Simulation summary

At the DFT (PBEsol) level, AlGaNAs (P3m1, No. 156) ((0001)-plane biaxial strain: -3%, cell clamped out of plane) shows an average distance from each atom to its closest neighbor of 2.054 angstrom, a shortest As–neighbor distance in the first coordination shell of 2.298 angstrom and a maximum first-shell bond length around arsenic of 2.443 angstrom.